DFT results

- bare Rh(111), surface Rh atom (bonded to 9 Rh, and to C of the adsorbate; level with the adsorbate-free surface's top heavy atom; one of 3 alike) beside intact adsorbed CH3, coverage 1.01 per nm²: r²SCAN ΔSCF on r²SCAN+rVV10 geometries BE(Rh 3d5/2) relative to the Fermi edge with single-line experimental calibration 306.96 eV, Rh 3d5/2 CLS relative to the substrate component -0.26 eV, initial-state component of the Rh 3d5/2 binding energy shift with respect to the substrate line -0.33 eV, ΔBE_final(Rh 3d5/2) vs. substrate peak 0.07 eV